DFT results

When BaRhIn2 [Cmcm] is calculated with DFT (PBEsol), the density of states within about 0.2 eV of the Fermi level is 0.515 states/eV per atom. When a (111)-oriented surface of Ca6Mg2N [Fm-3m, cubic] (17.7 Å slab) is calculated with DFT (PBEsol), the density of states within about 0.2 eV of the Fermi level is 0.898 states/eV per atom.